DFT results

Within r²SCAN, MgRuAs (P4/nmm, No. 129) is found to have a lattice constant a of 4.148 Å and a lattice constant c of 5.924 Å.
SrScCuSeTe$_2$ (Cmcm, No. 63) was studied in r2SCAN-L, where its hole mass (harmonic mean over directions) equals 0.364 m_e.
The (100) surface of La4RuIr (Cmmm) (9.4 Å film) was studied in HISS+SOC, where its theoretical band gap equals 0.00 eV.
BaPt$_3$Cu$_2$ (P6/mmm, No. 191) was studied in r²SCAN, where its lattice constant a equals 5.517 Å and its lattice constant c equals 4.105 Å.
Within PBEsol, a neutral Sb vacancy (site 1 of 2) in B2PSb (R3m) (32-atom cell) (remark: doubtful: the moment doesn't fit the electron count, so bands are partly filled on this k-mesh) is found to have a net spin moment of the cell of 0.556 μB and a largest spin moment on one atom of 0.178 μB.
Fe-site Al (next to 8 Fe) in Fe$_6$Co$_2$PtNi (P4mm, No. 99) (16.7% Al substitution) was studied in optPBE-vdW, where its density of states within about 0.4 eV of the Fermi level equals 0.877 states/eV per atom, its spin polarisation near the Fermi level equals -47.90 %, its net spin moment of the cell equals 16.33 μB and its largest spin moment on one atom equals 2.758 μB.
IrNi$_5$ (Cm, No. 8) was studied in PBEsol, where its volume equals 11.2 Å³/atom.
K2SBr3Cl3 (Fmm2) was studied in TPSS, where its electron effective mass equals 0.50 m_e.
Within LDA, MgCdSSe (1 1 0) (Pmn2$_1$, No. 31) (film 10.8 angstroms in thickness) is found to have an ionization potential of 6.24 eV.
Fe$_2$PtNi (1 0 0) (I4/mmm, No. 139) (film 3.6 angstroms in thickness) was studied in HSE06, where its work function equals 4.50 eV.
Within HSE06, LaAu$_2$GaSi (1 0 0) (P4/nmm, No. 129) (film 10.8 angstroms in thickness) (remark: doubtful: it includes the strain energy of another functional's geometry) is found to have a surface energy of 1.19 J/m2.
Within r2SCAN+rVV10, S-site Bi (site 7 of 7) in W$_3$SnS$_7$Se (P3m1, No. 156) (site fraction 1/21) is found to have a density of states within about 0.4 eV of the Fermi level of 0.188 states/eV per atom.
Experiment gives PdSnF6 (R-3) c = 14.64 Å (LiSbF6 type). Within r²SCAN, PdSnF6 (R-3) is found to have a lattice constant a of 5.276 Å and a lattice constant c of 14.57 Å.
In-site Pb in Ba$_2$In$_2$O$_5$ (C2/c, No. 15) (site fraction 1/8) was studied in AM05 (remark: doubtful: it includes the strain energy of another functional's geometry), where its substitution energy equals 1.58 eV.
Within vdW-DF2, K-site Ba in K$_2$B$_2$S$_7$ (P$\bar{1}$, No. 2) (site fraction 1/8) (remark: doubtful) is found to have a theoretical widest gap near the Fermi level of 1.165 eV.
Within PET-OMat-S (machine-learned potential), the neutral Y self-interstitial in Y$_6$RuI$_{10}$ (P$\bar{1}$, No. 2) (34-atom simulation cell, with respect to the elemental phases) is found to have a formation energy of 0.64 eV.
Within PBEsol, Ni$_3$AuBi$_8$ (R$\bar{3}$, No. 148) is found to have a lowest optical phonon at the zone centre (negative if imaginary) of 33.90 cm⁻¹.
Within PET-OMat-S (machine-learned potential), In-site Sn in Hf$_{10}$In$_3$Sb$_3$ (P$\bar{6}$2m, No. 189) (site fraction 1/6) is found to have a substitution energy of -0.60 eV.
IrSi (0 1 0) (P2$_1$/c, No. 14) (film 15.9 angstroms in thickness) was studied in HSE06, where its density of states within about 0.2 eV of the Fermi level equals 0.144 states/eV per atom.
Within HSE06+D3(BJ), a sheet of TaNiTe2 (Pmna) (1 layer) (remark: doubtful: it includes the strain energy of another functional's geometry) is found to have a formation energy of -0.28 eV/atom.
The (11-20) surface of Pd2AgCuIn (R3m) (8.7 Å film) was studied in N12 (remark: doubtful: it includes the strain energy of another functional's geometry), where its surface energy equals 0.72 J/m2.
Ge4Se5O3 (P1) was studied in GW (G0W0 from r2SCAN), where its theoretical band gap equals 3.11 eV.
Within HSE06, HfZr$_2$Ga$_2$ (1 0 0) (P4/mbm, No. 127) (film 10.8 angstroms in thickness) is found to have a theoretical band gap of 0.00 eV.
Within rVV10, Ag₂RhCl₆ (R3̄) is found to have a lowest optical phonon at the zone centre (negative if imaginary) of 35.92 cm⁻¹.
Within PBEsol, a thin film exposing the (10$\bar{1}$0) face of YCuPb (approximately 8 Å thick, with Au on the outermost Cu sites) is found to have a mean distance to the nearest neighbour of 2.836 Å, a height between the outermost atoms of 6.937 Å and a distance from a replaced site to the nearest atom of the rest of the film of 2.869 Å.
Within SCAN, Ga$_4$PAs$_2$Sb (I$\bar{4}$, No. 82) (remark: doubtful: it includes the strain energy of another functional's geometry) is found to have a formation energy of -0.31 eV/atom.
Ti$_2$MoAl$_3$ (1 0 0) (Cmmm, No. 65) (film 6.1 angstroms in thickness) was studied in HSE12, where its work function equals 4.31 eV.
Ti substituting for Pt (next to 2 Cu and 10 Pt) in Pt7Cu (Fm-3m) (1 in 28) was studied in r2SCAN+SOC (remark: doubtful: it includes the strain energy of another functional's geometry), where its substitution energy equals -3.42 eV.
Within PBEsol, the neutral Co vacancy (site 6 of 6) in Co$_3$Cu$_2$ (Cm, No. 8) (30-site supercell, μ_Cu at the Cu-rich limit) is found to have a formation energy of 1.73 eV.
SrPbCuO$_2$F$_2$ (Cmcm, No. 63) was studied in PBEsol, where its density of states within about 0.4 eV of the Fermi level equals 0.244 states/eV per atom and its energy of mixing from Sr2CuO2F2 and Pb2CuO2F2 in the I4/mmm structure equals -6.758 meV/atom.
Sn substituting for Ge in Ca3PdGa3Ge2 (P31m) (1 in 6) was studied in r2SCAN+SOC (remark: doubtful: it includes the strain energy of another functional's geometry), where its substitution energy equals 0.37 eV.
Within r2SCAN+SOC, MgHfSb (0 0 1) (P4/nmm, No. 129) (film 22.0 angstroms in thickness) is found to have a work function of 3.81 eV.